First-principles data

r2SCAN run on amorphous In-Ga-Zn oxide (In:Ga:Zn = 3:2:1), In atom (bonded to 6 O; 3.21 Å from the defect) at interstitial H (charge +1; as a hydroxyl; nearest metals Ga at 2.4 Å, Zn at 2.7 Å, In at 2.7 Å, Ga at 2.8 Å and In at 3.2 Å) (remark: not checked against measurements; a learned potential made the glass; without the cell's charged background, about 0.2 eV higher per unit of positive charge; with the core hole its sign may differ) finished: In 1s binding energy shift in the initial-state approximation, relative to the In mean in the pristine film = 0.39 eV, ΔEB(In 1s, initial state) with respect to the same site in the defect-free cell = 0.30 eV
r2SCAN run on amorphous In-Ga oxide (In:Ga = 2:1), In atom (bonded to 5 O; to 6 O without the defect; 2.39 Å from the defect) at an O vacancy (charge 0; the missing O was bonded to 2 In and 1 Ga; nearest metals In at 1.7 Å, Ga at 1.9 Å, In at 2.4 Å, In at 3.4 Å and In at 3.4 Å) (remark: not checked against measurements; a learned potential made the glass; it may ionize in a larger cell; with the core hole its sign may differ) finished: In 1s binding energy shift in the initial-state approximation, relative to the In mean in the pristine film = 0.19 eV, ΔEB(In 1s, initial state) with respect to the same site in the defect-free cell = 0.37 eV
r2SCAN run on amorphous indium zinc oxide with an atomic In:Zn ratio of 2:1, In atom (bonded to 6 O; 3.16 Å from the defect) at interstitial H (charge -1; as H on metal; nearest metals In at 1.8 Å, In at 1.9 Å, Zn at 2.6 Å, In at 3.2 Å and Zn at 3.5 Å) (remark: not checked against measurements; a learned potential made the glass; usually not the lowest form at this charge; without the cell's charged background, about 0.2 eV higher per unit of positive charge; with the core hole its sign may differ) finished: In 1s binding energy shift in the initial-state approximation, relative to the In mean in the pristine film = -0.55 eV, ΔEB(In 1s, initial state) with respect to the same site in the defect-free cell = -0.29 eV